At the r2SCAN meta-GGA level, Ba4PdPt3Si4 in P1, No. 1 shows an average vacancy-set energy of 1.81 eV.

At the DFT (PBEsol) level, Hf4TaGe3 in I4/mcm, No. 140 shows an average vacancy-set energy of 2.20 eV.

At the r2SCAN meta-GGA level, CoAlSi in F-43m shows an average vacancy-set energy of -0.01 eV.

At the r2SCAN meta-GGA level, Co2TaAl in P63/mmc shows an average vacancy-set energy of 2.85 eV.

According to r2SCAN meta-GGA, MgRuSi in P4/nmm, No. 129 has an average vacancy-set energy of 2.23 eV.

According to r2SCAN meta-GGA, Zr2Si (dizirconium silicide) in I4/mcm, No. 140 has an average vacancy-set energy of 3.40 eV.

At the r2SCAN meta-GGA level, NbCoAl in Cmcm, No. 63 shows an average vacancy-set energy of 2.62 eV.

According to r2SCAN meta-GGA, Co2FeAl in Fm-3m has an average vacancy-set energy of 1.89 eV.

At the r2SCAN meta-GGA level, Ta3NbSi2 in Fmm2 shows an average vacancy-set energy of 2.75 eV.

According to r2SCAN meta-GGA, Nb2Co3Al in P6_3/mmc, No. 194 has an average vacancy-set energy of 2.34 eV.

According to r2SCAN meta-GGA, LaCoSi3 in I4mm, No. 107 has an average vacancy-set energy of 1.59 eV.

According to DFT-LDA, Sc4NbGe3 in I4/mcm, No. 140 has an average vacancy-set energy of 1.94 eV.

At the r2SCAN meta-GGA level, Ti2CN in R-3m, No. 166 shows an average vacancy-set energy of 2.29 eV.

According to r2SCAN meta-GGA, TaCoAl in Imma has an average vacancy-set energy of 2.81 eV.

According to r2SCAN meta-GGA, Nb10ZnAl4 in I4/m, No. 87 has an average vacancy-set energy of 2.40 eV.

According to r2SCAN meta-GGA, HfNiAl in P-62m, No. 189 has an average vacancy-set energy of 1.97 eV.

At the r2SCAN meta-GGA level, MnNi in I4_1/amd, No. 141 shows an average vacancy-set energy of 1.89 eV.

At the r2SCAN meta-GGA level, VRu3Ir2 in Cmcm, No. 63 shows an average vacancy-set energy of 2.61 eV.

According to r2SCAN meta-GGA, NbSiSb in P4/nmm, No. 129 has an average vacancy-set energy of 2.26 eV.

According to r2SCAN meta-GGA, V4Mo3Tc in R-3m, No. 166 has an average vacancy-set energy of 3.61 eV.

According to r2SCAN meta-GGA, MgCoSi in P4/nmm, No. 129 has an average vacancy-set energy of 1.62 eV.

According to r2SCAN meta-GGA, HfBeGe in P6_3/mmc, No. 194 has an average vacancy-set energy of 1.22 eV.

At the r2SCAN meta-GGA level, Y2Ni4Al3 in Cmce, No. 64 shows an average vacancy-set energy of 1.26 eV.

According to r2SCAN meta-GGA, CoOsAl2 in Fm-3m has an average vacancy-set energy of 1.81 eV.

At the r2SCAN meta-GGA level, Y2NiGe3 in Fddd shows an average vacancy-set energy of 1.58 eV.

According to r2SCAN meta-GGA, HfZr3Fe6Al2 in P3m1, No. 156 has an average vacancy-set energy of 2.86 eV.

At the r2SCAN meta-GGA level, Ca4AlSi3 in Imm2, No. 44 shows an average vacancy-set energy of 1.56 eV.

According to r2SCAN meta-GGA, ScPtAl in Pnma has an average vacancy-set energy of 1.94 eV.

According to r2SCAN meta-GGA, Y2Hf3Ge4 in Pnma, No. 62 has an average vacancy-set energy of 2.09 eV.

At the r2SCAN meta-GGA level, TaFeAl in Imma, No. 74 shows an average vacancy-set energy of 2.79 eV.

At the DFT (PBEsol) level, Ti6PdAu in Pm-3, No. 200 shows an average vacancy-set energy of 2.54 eV.

At the r2SCAN meta-GGA level, Hf2NbSi2 in P4/mbm, No. 127 shows an average vacancy-set energy of 3.21 eV.